Computed values

According to DLPNO-CCSD(T)/CBS//B3LYP-D4 plus ωB97M-V/SMD solvation, HF₂⁻-mediated Ge–O cleavage of Ge(OH)₃-OSiH₃, a cluster model of oxidized SiGe, in aqueous solution (3 further explicit waters, etchant at 1 mol/L, associative path) (remark: this method missed its lab check; the change with temperature is unreliable) has a log10 of the Eyring rate per bond in s⁻¹ (80 °C, 1 mol/L of etchant) of 5.0.
At the ωB97M-V/C-PCM//B3LYP-D4 level, the aqueous cleavage of the Si-N bond of Si(NH2)3-NHSiH3 (a cluster model of silicon nitride) by water (helped by acetic acid) (3 further explicit waters, etchant at 1 mol/L, associative path) (remark: this method missed its lab check; the change with temperature is unreliable; ωB97M-V's Si-N barriers are far below those from measured etch rates) shows a log10 of the Eyring rate per bond in s⁻¹ (80 °C, 1 mol/L of etchant) of 4.4.
According to PBE0-D3(BJ)/SMD//B3LYP-D4, Si–N bond scission by aqueous HF/CH3COOH in the SiN_x model cluster Si(OH)₃-N(SiH₃)₂ (3 further explicit waters, etchant at 1 mol/L, its parts already together, associative path) (remark: this method missed its lab check; the change with temperature is unreliable; ωB97M-V's Si-N barriers are far below those from measured etch rates) has a log10 of the Eyring rate per bond in s⁻¹ (80 °C, 1 mol/L of preassociated etchant) of 1.4.
At the LC-ωPBE-D3(BJ)/SMD//B3LYP-D4 level, aqueous-phase Si–N bond breaking by HCl in silicon nitride modeled by the Si(NHSiH₃)₂(OH)-NHSiH₃ cluster (3 further explicit waters, etchant at 1 mol/L, its parts already together, associative path) (remark: this method missed its lab check; the change with temperature is unreliable; ωB97M-V's Si-N barriers are far below those from measured etch rates) shows a log10 of the Eyring rate per bond in s⁻¹ (80 °C, 1 mol/L of preassociated etchant) of 4.5.
According to r²SCAN-D4/SMD//B3LYP-D4, B–O bond cleavage in B(OH)₂-OSi(OH)₃ (a borosilicate glass cluster model) by NH₂O⁻ in aqueous solution (3 further explicit waters, etchant at 1 mol/L, associative path) (remark: this method missed its lab check; the change with temperature is unreliable) has a log10 of the Eyring rate per bond in s⁻¹ (80 °C, 1 mol/L of etchant) of 6.4.
According to r²SCAN-D4/SMD//B3LYP-D4, the aqueous cleavage of the Ga-O bond of Ga(OH)2(H2O)-OZn(OH)(H2O)2 (a cluster model of an oxide of In, Ga, Zn or Sn, such as IGZO or ITO) by H3PO4 (3 further explicit waters, etchant at 1 mol/L, a path on which the metal first binds the new group) (remark: this method missed its lab check; the change with temperature is unreliable; the metal has fewer neighbors than in many solids, so may react far more easily than its film; the metal may hold too few waters; ωB97M-V's barriers on metals are below measured ones; forms with a further bridge, which can be much lower, were left out) has a log10 of the Eyring rate per bond in s⁻¹ (80 °C, 1 mol/L of etchant) of 6.6 and a log10 of the Eyring rate per bond in s⁻¹ (160 °C, 1 mol/L of etchant) of 7.8.
At the r²SCAN-D4/SMD//B3LYP-D4 level, the aqueous cleavage of the Si-Si bond of SiH2(OH)-SiH2BH3⁻ (a cluster model of boron-doped silicon) by HF (3 further explicit waters, etchant at 1 mol/L, associative path) (remark: this method missed its lab check; the change with temperature is unreliable) shows a log10 of the Eyring rate per bond in s⁻¹ (80 °C, 1 mol/L of etchant) of -6.5.
According to ωB97M-V/C-PCM//B3LYP-D4, the breaking of the P-F bond on acid hydrolysis of the [PH(O)₂-F]⁻ anion by H₃O⁺ in water (3 further explicit waters, etchant at 1 mol/L, associative path) (remark: this method missed its lab check; the change with temperature is unreliable; probably too high, as the hydronium must stay beside the bond) has a log10 of the Eyring rate per bond in s⁻¹ (80 °C, 1 mol/L of etchant) of 0.5 and a log10 of the Eyring rate per bond in s⁻¹ (160 °C, 1 mol/L of etchant) of 0.9.